Calculated properties

We ran HSE06 on r²SCAN+rVV10 geometries on a free-standing (100) slab of tetragonal (P42/nmc) Hf0.5Zr0.5O2 with 8 cation layers (indices defined for lattice constants 3.6, 3.6, 5.2 Å, hafnium and zirconium occupying alternate planes, double-sided adsorption with 1 HF per side in a 37 Å² cell) (remark: not checked against measurements; it may have no barrier to the lower form; sensitive to the arrangement of H; only metastable; the k-mesh can miss a band edge) and found that its IP (average of both sides) is 8.30 eV, its electron affinity averaged over both surfaces is 2.54 eV and its calculated band gap Eg (counting any surface states) is 5.76 eV.
When a Pbcn ZrO2 (111) slab in vacuum (3 cation layers) (indexing cell: 5.0 × 5.6 × 5.2 Å, adsorbates: none) is calculated with one-shot HSE06 on r²SCAN+rVV10 orbitals and geometries (remark: not checked against measurements; the Pbcn crystal isn't quite a minimum; it may have no barrier to the lower form; only metastable; the k-mesh can miss a band edge), the ionisation potential referenced to the higher of the two faces' vacuum levels is 7.88 eV, the ionisation energy on the lower-vacuum-level side is 7.42 eV, the electron affinity referenced to the higher of the slab's two vacuum levels is 2.79 eV and the electron affinity (E_vac − EC), lower-E_vac surface is 2.34 eV.